Compound, Symmetry, Functional, Result
CrRhPd2, P4/mmm, r2SCAN meta-GGA, Cr 3d partial density of states at the Fermi level per eV per Cr atom 1.07; Rh 4d partial density of states at the Fermi level per eV per Rh atom 1.73; Pd 4d partial density of states at the Fermi level per eV per Pd atom 0.90
FeHf2Sc, "Cmcm, #63", r2SCAN meta-GGA, Sc 3d partial density of states at the Fermi level per eV per Sc atom 0.92; Hf 5d partial density of states at the Fermi level per eV per Hf atom 0.88; Fe 3d partial density of states at the Fermi level per eV per Fe atom 0.54
Nb3Ca2Ba5O15, "I4/m, #87", r2SCAN meta-GGA, Ba 5d partial density of states at the Fermi level per eV per Ba atom 0.033; Ca 3d partial density of states at the Fermi level per eV per Ca atom 0.017; Nb 4d partial density of states at the Fermi level per eV per Nb atom 0.005; O 2p partial density of states at the Fermi level per eV per O atom 0.47
Zn2CuPd, "Pmmn, #59", r2SCAN meta-GGA, Pd 4d partial density of states at the Fermi level per eV per Pd atom 0.20; Cu 3d partial density of states at the Fermi level per eV per Cu atom 0.097; Zn 3d partial density of states at the Fermi level per eV per Zn atom 0.007
Al7Ni2La3, "R-3m, #166", r2SCAN meta-GGA, La 5d partial density of states at the Fermi level per eV per La atom 0.68; La 4f partial density of states at the Fermi level per eV per La atom 0.079; Ni 3d partial density of states at the Fermi level per eV per Ni atom 0.45; Al 3p partial density of states at the Fermi level per eV per Al atom 0.30
Fe2ScLaGe2C, "Cm, #8", r2SCAN meta-GGA, C 2p partial density of states at the Fermi level per eV per C atom 0.041
Zn5Cu5Y2, "Pmmm, #47", r2SCAN meta-GGA, Y 4d partial density of states at the Fermi level per eV per Y atom 1.25; Cu 3d partial density of states at the Fermi level per eV per Cu atom 0.11; Zn 3d partial density of states at the Fermi level per eV per Zn atom 0.012
RuCeSi, "P4/nmm, #129", r2SCAN meta-GGA, Ce 5d partial density of states at the Fermi level per eV per Ce atom 0.89; Ce 4f partial density of states at the Fermi level per eV per Ce atom 1.21; Ru 4d partial density of states at the Fermi level per eV per Ru atom 0.40; Si 3p partial density of states at the Fermi level per eV per Si atom 0.27
Au2NiLa2, "C2/m, #12", r2SCAN meta-GGA, La 5d partial density of states at the Fermi level per eV per La atom 0.74; La 4f partial density of states at the Fermi level per eV per La atom 0.076; Ni 3d partial density of states at the Fermi level per eV per Ni atom 0.29; Au 5d partial density of states at the Fermi level per eV per Au atom 0.051
UTeS, "Pnma, #62", r2SCAN meta-GGA, U 6d partial density of states at the Fermi level per eV per U atom 0.012; U 5f partial density of states at the Fermi level per eV per U atom 0.37; Te 5s partial density of states at the Fermi level per eV per Te atom 0.00; Te 5p partial density of states at the Fermi level per eV per Te atom 0.022; S 3p partial density of states at the Fermi level per eV per S atom 0.011
Pd2Al5, C2/c, r2SCAN meta-GGA, Pd 4d partial density of states at the Fermi level per eV per Pd atom 0.097; Al 3p partial density of states at the Fermi level per eV per Al atom 0.18
NiCeSi2, "Cmcm, #63", r2SCAN meta-GGA, Ce 5d partial density of states at the Fermi level per eV per Ce atom 0.35; Ce 4f partial density of states at the Fermi level per eV per Ce atom 2.73; Ni 3d partial density of states at the Fermi level per eV per Ni atom 0.24; Si 3p partial density of states at the Fermi level per eV per Si atom 0.15
Eu4MgTi3O12, P-1, r2SCAN meta-GGA, Eu 5d partial density of states at the Fermi level per eV per Eu atom 0.026; Eu 4f partial density of states at the Fermi level per eV per Eu atom 4.75; Ti 3d partial density of states at the Fermi level per eV per Ti atom 0.071; O 2p partial density of states at the Fermi level per eV per O atom 0.065
Ti6OS2, "C2/m, #12", r2SCAN meta-GGA, Ti 3d partial density of states at the Fermi level per eV per Ti atom 0.61; O 2p partial density of states at the Fermi level per eV per O atom 0.039; S 3p partial density of states at the Fermi level per eV per S atom 0.039
dhcp Y, P63/mmc, r2SCAN meta-GGA, Y 4d partial density of states at the Fermi level per eV per Y atom 1.14
Sr2ScIrO6, C2/m, r2SCAN meta-GGA, Sr 4d partial density of states at the Fermi level per eV per Sr atom 0.044; Sc 3d partial density of states at the Fermi level per eV per Sc atom 0.081; Ir 5d partial density of states at the Fermi level per eV per Ir atom 1.56; O 2p partial density of states at the Fermi level per eV per O atom 0.17